formula  case  theory  remark  result
a-SiO$_2$ (4.1 Si-CH$_3$/nm²)  reaction Hf(NEtMe)4 → Hf(NEtMe)3* + NEtMe* (opening one of the surface's Si-O bonds; Hf(NEtMe)4 = tetrakis(ethylmethylamido)hafnium), at a gas pressure of 10 Pa, in a 1.45 nm² simulation cell  transition-state theory on ωB97M-V//r2SCAN+rVV10  r2SCAN+rVV10 missed its lab check on sticking probabilities; a lower path may exist; may include the release of crowding strain; one patch of a glass that a learned potential made; the saddle covers only part of the step; the slab may have a lower form  base-10 logarithm of the per-site net rate in s⁻¹ at 150 °C, assuming no competing reactions -16.1; base-10 logarithm of the per-site net rate in s⁻¹ at 250 °C, assuming no competing reactions -14.6; base-10 logarithm of the per-site net rate in s⁻¹ at 350 °C, assuming no competing reactions -13.6; base-10 logarithm of the per-site net rate in s⁻¹ at 450 °C, assuming no competing reactions -13.3
H/Si$_{0.5}$Ge$_{0.5}$(100)-(2×1) (two H per dimer, one on each atom)  reaction MoOCl4 → MoOCl3* + Cl* (opening one of the surface's Si-Ge bonds), at a gas pressure of 10 Pa, in a 1.22 nm² simulation cell  transition-state theory on rev-vdW-DF2//r2SCAN+rVV10  this method missed its lab check on sticking probabilities; a lower path may exist; a spin crossing wasn't calculated; a structure isn't fully relaxed; an electron probably moves on adsorption; its electronic state is in doubt; one random arrangement of the alloy; other bonds change too; the product can fall back, so it assumes a further step that takes 1 s; with estimated vibrations  base-10 logarithm of the per-site net rate in s⁻¹ at 150 °C, assuming no competing reactions -6.3; base-10 logarithm of the per-site net rate in s⁻¹ at 250 °C, assuming no competing reactions -7.7; base-10 logarithm of the per-site net rate in s⁻¹ at 350 °C, assuming no competing reactions -8.7; base-10 logarithm of the per-site net rate in s⁻¹ at 450 °C, assuming no competing reactions -9.4
bare (100) face of TiN  reaction [C8H17S]* + Mo(CO)6 → [C8H17S]Mo(CO)5* + CO at a full inhibitor layer of 1-octanethiol (bound by OctSH → C8H17S* + ½ H2; 5.6 per nm²), less one molecule per cell,, at a gas pressure of 10 Pa, in a 1.78 nm² simulation cell  transition-state theory on r2SCAN+rVV10  not checked against measurements; from a constrained structure, not a true saddle; its electronic state is in doubt; the final products' energy is unknown; the reference layer relaxed to a lower form; with estimated vibrations  base-10 logarithm of the per-site net rate in s⁻¹ at 150 °C, assuming no competing reactions -33.8; base-10 logarithm of the per-site net rate in s⁻¹ at 250 °C, assuming no competing reactions -27.7; base-10 logarithm of the per-site net rate in s⁻¹ at 350 °C, assuming no competing reactions -23.6
Ru(0001) (clean surface)  reaction Hf(MeCp)2Me2 → HfC7H10* + C6H7* + CH3* (in which further bonds part too; Hf(MeCp)2Me2 = dimethylbis(methylcyclopentadienyl)hafnium), at a gas pressure of 10 Pa, in a 1.57 nm² simulation cell  transition-state theory on rev-vdW-DF2//r2SCAN+rVV10  this method missed its lab check on sticking probabilities; a higher saddle may lie on the way; a lower path may exist; other bonds change too; the adsorbed molecule has a nearly broken bond; the saddle may be that of another motion  base-10 logarithm of the per-site net rate in s⁻¹ at 150 °C, assuming no competing reactions 4.1; base-10 logarithm of the per-site net rate in s⁻¹ at 250 °C, assuming no competing reactions 4.1; base-10 logarithm of the per-site net rate in s⁻¹ at 350 °C, assuming no competing reactions 4.0; base-10 logarithm of the per-site net rate in s⁻¹ at 450 °C, assuming no competing reactions 4.0
wurtzite-type CoO(0001) surface with a bridging OH coverage of 5.7 nm⁻² (model of the native oxide of Co)  reaction Ru(tmm)(CO)3 → Ru(tmm)(CO)2* + CO (Ru(tmm)(CO)3 = tricarbonyl(trimethylenemethane)ruthenium) at a full inhibitor layer of 3-hexyne (bound by hexyne + H* → C6H11*; 2.8 per nm²), less one molecule per cell,, at a gas pressure of 10 Pa, in a 1.40 nm² simulation cell  transition-state theory on HSE06-D3(BJ)//r2SCAN+rVV10  not checked against measurements; an unconfirmed saddle; with estimated vibrations  base-10 logarithm of the per-site net rate in s⁻¹ at 150 °C, assuming no competing reactions -20.4; base-10 logarithm of the per-site net rate in s⁻¹ at 250 °C, assuming no competing reactions -16.6; base-10 logarithm of the per-site net rate in s⁻¹ at 350 °C, assuming no competing reactions -14.0
m-HfO$_2$($\bar{1}$11) with surface hydroxyls present as bridging OH (2.3 nm⁻²) and terminal OH (2.3 nm⁻²)  reaction MoO2Cl2 → MoO2Cl* + Cl* at a full inhibitor layer of (dimethylamino)trimethylsilane (bound by SiMe3(NMe2) + H* → SiC3H9* + C2H7N; 3.1 per nm²), at a gas pressure of 10 Pa, in a 1.31 nm² simulation cell  transition-state theory on optB88-vdW//r2SCAN+rVV10  not checked against measurements; from a constrained structure, not a true saddle; in the adsorbed product the ligand only bridges to the surface; the product can fall back, so it assumes a further step that takes 1 s; the top may be a constrained point on the way into the layer; the top of the way in, as none of the reaction's own was located; with estimated vibrations  base-10 logarithm of the per-site net rate in s⁻¹ at 250 °C, assuming no competing reactions -10.6; base-10 logarithm of the per-site net rate in s⁻¹ at 400 °C, assuming no competing reactions -11.2; base-10 logarithm of the per-site net rate in s⁻¹ at 550 °C, assuming no competing reactions -11.5
Cu(100) (clean surface)  reaction Hf(NMe2)4 → C8H23HfN4* + H* (by C-H scission; Hf(NMe2)4 = tetrakis(dimethylamido)hafnium) at a full inhibitor layer of aniline (bound by aniline → C6H6N* + ½ H2; 3.9 per nm²), at a gas pressure of 10 Pa, in a 1.01 nm² simulation cell  transition-state theory on optB88-vdW//r2SCAN+rVV10  not checked against measurements; assumes that the H is carried off; with estimated vibrations  base-10 logarithm of the per-site net rate in s⁻¹ at 150 °C, assuming no competing reactions -15.5; base-10 logarithm of the per-site net rate in s⁻¹ at 250 °C, assuming no competing reactions -13.6; base-10 logarithm of the per-site net rate in s⁻¹ at 350 °C, assuming no competing reactions -12.2
(2×1) oxygen-covered W(110) surface (½ ML in threefold sites)  reaction Ru(tmm)(CO)3 → Ru(tmm)(CO)2* + CO* (Ru(tmm)(CO)3 = tricarbonyl(trimethylenemethane)ruthenium), at a gas pressure of 10 Pa, in a 1.13 nm² simulation cell  transition-state theory on rev-vdW-DF2//r2SCAN+rVV10  this method missed its lab check on sticking probabilities; a bond of the adsorbed molecule is much longer than in the gas; a lower path may exist; a lower, reacted state exists; the product can fall back, so it assumes a further step that takes 1 s; the saddle may be that of another motion  base-10 logarithm of the per-site net rate in s⁻¹ at 150 °C, assuming no competing reactions -3.7; base-10 logarithm of the per-site net rate in s⁻¹ at 250 °C, assuming no competing reactions -5.9; base-10 logarithm of the per-site net rate in s⁻¹ at 350 °C, assuming no competing reactions -7.5; base-10 logarithm of the per-site net rate in s⁻¹ at 450 °C, assuming no competing reactions -8.5